Simulation summary

| Compound | System | Theory | Remark | Result |
|---|---|---|---|---|
| amorphous Si₃N₄ film surface with NH₂ and NH site densities of 4.3 and 4.3 nm⁻², respectively | PH3 adsorbed, 1.16 nm² of surface per supercell | transition-state theory on HSE06-D3(BJ)//r2SCAN+rVV10 | not checked against measurements; one patch of a glass that a learned potential made; the slab has a lower form | Arrhenius Ea for molecular desorption at 250 °C 0.32 eV; base-10 logarithm of the rate constant for desorption of the intact molecule in s⁻¹ at 150 °C 11.1; base-10 logarithm of the rate constant for desorption of the intact molecule in s⁻¹ at 250 °C 11.8; base-10 logarithm of the rate constant for desorption of the intact molecule in s⁻¹ at 350 °C 12.3; base-10 logarithm of the rate constant for desorption of the intact molecule in s⁻¹ at 450 °C 12.6 |
| clean (110) facet of W | bis(cyclopentadienyl)dihydridomolybdenum adsorbed on a full inhibitor layer of (dimethylamino)trimethylsilane (bound by SiMe3(NMe2) → SiC5H14N* + ½ H2; 2.0 per nm²), less one molecule per cell,, 1.48 nm² of surface per supercell | transition-state theory on optB88-vdW//r2SCAN+rVV10 | not checked against measurements; with estimated vibrations | Arrhenius Ea for molecular desorption at 250 °C 3.93 eV; base-10 logarithm of the rate constant for desorption of the intact molecule in s⁻¹ at 150 °C -28.9; base-10 logarithm of the rate constant for desorption of the intact molecule in s⁻¹ at 250 °C -19.9; base-10 logarithm of the rate constant for desorption of the intact molecule in s⁻¹ at 350 °C -13.9 |